DFT results

When the (010) surface plane of Sr6SeTe5 in C2/m (6.9-Å-thick slab) is calculated with r2SCAN+SOC (remark: doubtful: it includes the strain energy of another functional's geometry), the specific surface energy is 0.7 J m-2. We ran GGA-PBEsol on a neutral Al-on-In antisite in InGa2AlAs4 in Pmm2 (32-atom cell, from the pure elements) and found that its E_f is -0.5 eV. We ran r²SCAN on Co4Zn in I4/m and found that its V/N is 11 Å³ per atom. We ran PET-OMat-S (machine-learned potential) on a Hf dopant on a vanadium site (Hf_V) in V2AlC MAX phase in P63/mmc (1 out of 16) and found that its ΔE_sub is 0.2 eV. When SrLa5Au6 in Cmmm is calculated with GGA-PBEsol, the V/N is 26 Å³ per atom. We ran PET-MAD-S 1.6 (machine-learned potential) on the (100) surface of Mg2Ga2Al3 in C2/m (9.4 Å film) and found that its specific surface energy is 0.8 J m-2. When Fe2Pd5 in C2/c is calculated with GGA-PBEsol, the lowest zone-centre optic mode frequency (negative when imaginary) is 83.09 1/cm. We ran SevenNet-l3i5 (machine-learned potential) on CdSn5Te6 in C2/m and found that its E_form is -0.3 eV/atom. We ran r²SCAN on CrCo4Ga3 in P4/mmm and found that its lattice parameter a is 2.842 Å and its unit-cell edge length c is 11.47 Å. When a Nb dopant on a Ti site (Nb_Ti) (site 2 of 2) in Zr2Ti3VC6 in P4/mmm (1 out of 12) is calculated with r²SCAN, the near-Fermi-level density of states (DOS, window half-width ≈ 0.4 eV) is 0.271 states/eV per atom. We ran GGA-PBEsol on a (100)-oriented film of CaZn2GaAl (~10 Å slab cut parallel to {100} of the tetragonal parent structure, with Cd occupying the outermost Al sites) and found that its near-Fermi-level density of states (DOS, window half-width ≈ 0.2 eV) is 0.503 states/eV per atom. We ran SevenNet-0 (machine-learned potential) on ScPd4Au3 in I4/mmm and found that its arithmetic mean of the Voigt and Reuss shear moduli is 31.01 GPa, its Young's modulus E in the Hill approximation is 86.85 GPa, its elastic stiffness coefficient c11 is 179.4 GPa, its elastic stiffness coefficient c12 is 117.9 GPa, its elastic stiffness coefficient c13 is 136.9 GPa and its elastic stiffness coefficient c33 is 164.2 GPa. When a neutral vacant K site (VK) in KMg4Sb3 in P4/mmm (32-atom host supercell) is calculated with r²SCAN, the mean outward relaxation of the nearest neighbours around the defect is -0.007 Å and the max. displacement of host atoms is 0.093 Å. We ran r2SCAN+rVV10 on an Ir dopant on a Ru site (IrRu) in MoRu4Al3 in I4/mmm (1 out of 16) (remark: doubtful: it includes the strain energy of another functional's geometry) and found that its ΔE_sub is -0.7 eV. When HoSI in Pmmn is calculated with rVV10, the largest on-site spin moment is 3.773 μ_B. We ran optB88-vdW on a neutral vacant W site (VW) (site 2 of 2) in NbW2SnS8 in P3m1 (supercell size: 36 atoms, reference: pure elements) (remark: doubtful: it includes the strain energy of another functional's geometry) and found that its E_f is 5.0 eV. We ran PET-OMAD-S (machine-learned potential) on Cu3SbTe2Se2 in C2 and found that its E_form is -0.1 eV/atom. We ran GGA-PBEsol on a Pd dopant on a Zn site (PdZn) in Y5Zn2Bi in I4/mcm (1 out of 8) and found that its near-Fermi-level density of states (DOS, window half-width ≈ 0.4 eV) is 0.940 states/eV per atom. When Hf3ZnO in Cmcm is calculated with MACE-MPA-0 (machine-learned potential), the E_form is -1.2 eV/atom. We ran GGA-PBEsol on As substituting for Bi (12-fold site) in Ba5Bi2O2 in P4/mmm (1 in 8) and found that its calculated HOMO-LUMO gap is 0.197 eV. We ran GGA-PBEsol on the (010) surface plane of ZrTi2WN2 in Amm2 (3.5-Å-thick slab) and found that its near-Fermi-level density of states (DOS, window half-width ≈ 0.2 eV) is 1.080 states/eV per atom. When a Hg dopant on an Al site (HgAl) in Mg4AlSn in P4/mmm (1 out of 4) is calculated with LAK, the ΔE_sub is -0.2 eV. When Mg2Rh in P-62m is calculated with PET-OMat-S (machine-learned potential), the bulk modulus is 79 GPa. We ran HSEsol on BaAg2GaGe in P4/nmm and found that its calculated band gap E_g is 0.0 eV.